Simulation summary

According to GGA-PBEsol, P42/nmc-phase ZrO₂ with 6.25% La cation substitution, charge-compensated by vacancies on 1.56% of O sites, plus uncompensated vacancies on another 3.12% of O sites (fully relaxed Zr₃₀La₂O₆₁ supercell, one special quasi-random structure) (remark: the same calculation in r2SCAN+rVV10 missed its lab check) has a ⟨ε^S⟩, static relative permittivity of 50.1, a smallest eigenvalue of the static εr tensor at zero strain change of 23.0, an intermediate principal static κ at fixed strain of 50.7 and a highest principal static k value at fixed strain of 76.6.
At the LDA level, Sc-doped, O-deficient tetragonal HfO₂ (P42/nmc) with Sc on 6.25% of cation sites and compensating vacancies on 1.56% of O sites (-1% biaxial strain relative to the polar phase's (001) plane, lowest-energy orientation for this phase, one Hf₃₀Sc₂O₆₃ SQS cell) (remark: the same calculation in r2SCAN+rVV10 missed its lab check; functionals disagree widely) shows a ⟨ε^S⟩, static relative permittivity of 45.8, a clamped static out-of-plane κ for a fourfold axis lying in the film plane of 63.7, a smallest eigenvalue of the static εr tensor at zero strain change of 19.1, an intermediate principal static κ at fixed strain of 52.1 and a highest principal static k value at fixed strain of 66.1.
According to r2SCAN+rVV10 with PBEsol's Born charges and ε∞, Ba-doped SrTiO₃ perovskite (2 Ba replacing Sr per 8 f.u.) (one quasi-random cell, stress-free, space group Cm, pseudocubic axes a ≤ b ≤ c, single domain at 0 K and fixed strain) (remark: this method missed its lab check; a very soft mode makes the permittivity uncertain along one axis; the cell is polar, so this may be a frozen ferroelectric's response; omits the quantum motion that keeps real SrTiO3 non-polar) has a Tr(ε_static)/3 of 366, a zero-frequency relative permittivity along a of 790, a static εr along b of 155 and a static dielectric constant along c of 155.
According to r2SCAN+rVV10 with PBEsol's Born charges and ε∞, rutile TiO₂–SnO₂ with (100) superlattice ordering (1 and 3 cation planes in turn, stress-free, space group P2, the ideal rutile cell's axes, single domain at 0 K and fixed strain) (remark: this method missed its lab check; undoped rutile TiO2 comes out much too soft) has a Tr(ε_static)/3 of 17.4, an out-of-plane εs of 15.1, a zero-frequency relative permittivity along a of 15.1, a static εr along b of 16.8 and a static dielectric constant along c of 20.2.
According to r²SCAN, cerium-doped tetragonal-phase Hf₀.₅Zr₀.₅O₂ (P42/nmc), doping level 6.25% of cation sites (-2% biaxial strain relative to the polar phase's (001) plane, lowest-energy orientation for this phase, one Hf₁₅Zr₁₅Ce₂O₆₄ SQS cell) (remark: the same calculation in r2SCAN+rVV10 missed its lab check) has a ⟨ε^S⟩, static relative permittivity of 46.9, a clamped static out-of-plane κ for a fourfold axis lying in the film plane of 64.6, a smallest eigenvalue of the static εr tensor at zero strain change of 19.3, an intermediate principal static κ at fixed strain of 56.6 and a highest principal static k value at fixed strain of 64.8.
At the r2SCAN+rVV10 level, monoclinic Hf₀.₅Zr₀.₅O₂, space group P21/c, doped with beryllium (9.38% of cation sites) and containing 4.69% compensating oxygen vacancies (fully relaxed Zr₁₅Hf₁₄Be₃O₆₁ supercell, one special quasi-random structure) shows a ⟨ε^S⟩, static relative permittivity of 17.0, a smallest eigenvalue of the static εr tensor at zero strain change of 14.9, an intermediate principal static κ at fixed strain of 17.5 and a highest principal static k value at fixed strain of 18.5.
According to LDA, W-doped monoclinic Hf₀.₅Zr₀.₅O₂ (P21/c) with 12.5% of cation sites doped and charge-compensating cation vacancies on 6.25% of cation sites (fully relaxed Zr₁₄Hf₁₂W₄O₆₄ supercell, one special quasi-random structure) has a ⟨ε^S⟩, static relative permittivity of 19.3, a smallest eigenvalue of the static εr tensor at zero strain change of 16.6, an intermediate principal static κ at fixed strain of 19.5 and a highest principal static k value at fixed strain of 21.9.
According to r2SCAN+rVV10 with PBEsol's Born charges and ε∞, an anatase cell of 16 TiO₂ units with aluminum replacing 1 of the titanium atoms and 1 Li in the interstices (lowest in energy of the arrangements tried, relaxed to σij = 0, C2 space group, ideal anatase frame with a ≤ b, one domain, fixed-strain response at 0 K) (remark: this method missed its lab check) has a Tr(ε_static)/3 of 45.5, a zero-frequency relative permittivity along a of 54.2, a static εr along b of 54.2 and a static dielectric constant along c of 28.1.
According to LDA, P21/c monoclinic ZrO₂ with 12.5% Gd and 6.25% Ge cation-site substitution and 3.12% compensating O-site vacancies (fully relaxed Zr₂₆Gd₄Ge₂O₆₂ supercell, one special quasi-random structure) has a ⟨ε^S⟩, static relative permittivity of 18.7, a smallest eigenvalue of the static εr tensor at zero strain change of 16.5, an intermediate principal static κ at fixed strain of 19.0 and a highest principal static k value at fixed strain of 20.5.
According to LDA, TiO₂ (rutile) ((110) film clamped to the lattice of MoO2, space group Imma, the ideal rutile cell's axes a ≤ b, single domain at 0 K and fixed strain) (remark: the same calculation in r2SCAN+rVV10 missed its lab check; undoped rutile TiO2 comes out much too soft) has a Tr(ε_static)/3 of 65.0, a static out-of-plane permittivity of 62.9, a zero-frequency relative permittivity along a of 49.9, a static εr along b of 49.9 and a static dielectric constant along c of 95.3.
At the LDA level, Hf₀.₅Zr₀.₅O₂ with the monoclinic P21/c structure and 12.5% cationic substitution by Ce (+2% biaxial strain relative to the polar phase's (111) plane, lowest-energy orientation for this phase, one Hf₁₄Zr₁₄Ce₄O₆₄ SQS cell) (remark: not checked against measurements) shows a ⟨ε^S⟩, static relative permittivity of 21.8, a static permittivity normal to the film at fixed strain, with its long axis at about 55° to the film's normal, its twofold axis at about 55° to the film's normal and the normal within its obtuse angle of 22.5, a mean optical dielectric constant of 5.64, a smallest eigenvalue of the static εr tensor at zero strain change of 19.3, an intermediate principal static κ at fixed strain of 22.4 and a highest principal static k value at fixed strain of 23.8.
According to r2SCAN+rVV10 with PBEsol's Born charges and ε∞, perovskite SrZrO3 ((001) film at 0% biaxial strain, space group Pnma, pseudocubic axes a ≤ b, single domain at 0 K and fixed strain) (remark: not checked against measurements) has a Tr(ε_static)/3 of 34.6, a static out-of-plane permittivity of 33.5, a zero-frequency relative permittivity along a of 33.2, a static εr along b of 37.0 and a static dielectric constant along c of 33.5.